Computed values

* SrMgF4 (space group P21/c): r2SCAN average electron effective mass 0.53 m₀